Simulation summary

According to ωB97M-V/SMD//B3LYP-D4 with no outer waters, [SiO(C₃H₄O₃)(OH)₂]2- in aqueous media (tetrahedral, singlet, ligand bound by 1 alcohol O; ligand, in any protonation state: L-lactate) has a Wiberg bond order from Si to the ligand's alcohol O of 0.63, a silicon–oxo Wiberg bond order (WBO) of 1.10, a smallest Si–O(hydroxide) Wiberg bond index (WBI) of 0.67 and a largest Si–O(hydroxo) Wiberg bond index of 0.69.